InSbO3 (R3m) by r2SCAN+rVV10 -> ρ 6.09 g/cc, signed distance to the hull of all other phases (positive above) 86 meV per atom, cohesive energy 4.39 eV atom⁻¹
Au2RuO6 (P-1) by r²SCAN -> ρ 6.66 g/cc, signed distance to the hull of all other phases (positive above) 82 meV per atom, cohesive energy 3.75 eV atom⁻¹, DOS(EF) 0.28 per eV per atom
Cs26Al2P6Te7 (P-3) by r²SCAN -> ρ 3.90 g/cc, signed distance to the hull of all other phases (positive above) 23 meV per atom, cohesive energy 2.35 eV atom⁻¹
Ni3Ga2Ge (C2/m) by r²SCAN -> ρ 8.02 g/cc, signed distance to the hull of all other phases (positive above) 14 meV per atom, cohesive energy 4.26 eV atom⁻¹, DOS(EF) 0.41 per eV per atom
YAg3PdO4 (Pnma) by r²SCAN -> ρ 7.24 g/cc, signed distance to the hull of all other phases (positive above) 80 meV per atom, cohesive energy 4.39 eV atom⁻¹
CuNi2O4 (P-1) by r2SCAN+U+rVV10 -> ρ 5.80 g/cc, signed distance to the hull of all other phases (positive above) 99 meV per atom
rock-salt thorium mononitride by r²SCAN -> ρ 11.83 g/cc, signed distance to the hull of all other phases (positive above) -94 meV per atom, cohesive energy 7.09 eV atom⁻¹, DOS(EF) 0.51 per eV per atom [measured: density 11.9 g/cm³, cohesive energy 1426 kJ/mol (heats of formation)]
HfMoO4 (P-1) by r2SCAN+U -> ρ 8.79 g/cc, signed distance to the hull of all other phases (positive above) 30 meV per atom
Nd2CoMnO6 (P21/c) by r2SCAN+U -> ρ 7.13 g/cc, signed distance to the hull of all other phases (positive above) -65 meV per atom
La2PtSe (Cmcm) by r²SCAN -> ρ 8.42 g/cc, signed distance to the hull of all other phases (positive above) 50 meV per atom, DOS(EF) 0.58 per eV per atom
calcium titanate-type magnesium aluminate by r²SCAN -> ρ 3.96 g/cc, signed distance to the hull of all other phases (positive above) 97 meV per atom, cohesive energy 6.05 eV atom⁻¹ [measured: MgAl2O4 (Fd-3m): cohesive energy 6.101 eV per atom; MgAl2O4 (spinel, Fd-3m): density 3.55 g/cm³ (given as specific gravity)]
FeTiO3 (P-1) by r2SCAN+U -> ρ 4.74 g/cc, signed distance to the hull of all other phases (positive above) -15 meV per atom [measured: FeTiO3 (ilmenite, R-3): density 4.7 g/cm³]